Compound, Symmetry, System, Functional, Remark, Result
alpha-quartz SiO2, P3221, "Tc on Si's site, net spin 1 μB at charge +2 and 2 μB at charge +1", DD-r2SCAN, such values missed their lab check, "E_em^vert (e⁻ capture, initial q = +2) 7.55 eV; E_abs for electron photoemission to the conduction band from q = +1 (vertical) 10.12 eV; vertical emission energy for recombination of a valence band hole with the defect in charge state +1 0.46 eV; E_opt (vertical), hole photoionization to the valence band from charge +2 3.03 eV"
amorphous Ga-Zn oxide (Ga:Zn = 1:2), -, "O atom (bonded to 1 Ga and 3 Zn; 3.41 Å from the defect) at an O vacancy (charge +2; the missing O was bonded to 3 Zn; nearest metals Zn at 2.1 Å, Zn at 2.7 Å, Zn at 2.7 Å, Ga at 3.2 Å and Zn at 3.3 Å)", LAK on r2SCAN geometries, "such values missed their lab check; a learned potential made the glass; includes a lasting rearrangement of the glass; the sign means little, as η is near 1", ¹⁷O NMR quadrupolar coupling parameter C_Q 1.37 MHz
α-Al2O3, R-3c, "Cl on O's site next to Ge on Al's site, charge -1, spin 1/2, about C1 symmetry, nucleus: Cl with 3 Al at 2.12 to 2.22 Å and 1 Ge at 2.65 Å, part of the defect, 2.65 Å from the atom with the most spin", DD-PBE0 on HSE06 geometries, -, spin-up minus spin-down electron count in the atom's Voronoi cell 0.059 electrons
amorphous oxide of Ga and Zn in the atomic ratio 5:1, -, "Ga atom (bonded to 4 O; 2.11 Å from the defect) at an O vacancy holding one H (charge +1; as H on metal; the missing O was bonded to 3 Ga; nearest metals Ga at 1.8 Å, Ga at 2.1 Å, Ga at 2.9 Å, Ga at 3.1 Å and Ga at 3.7 Å)", DFT (r2SCAN), "not checked against measurements; a learned potential made the glass; includes a lasting rearrangement of the glass; without the cell's charged background, about 0.2 eV higher per unit of positive charge; with the core hole its sign may differ", "Ga 1s binding energy shift in the initial-state approximation, relative to the Ga mean in the pristine film 0.23 eV; initial-state Ga 1s core-level shift (CLS) from the same atom's binding energy in the pristine structure 0.41 eV"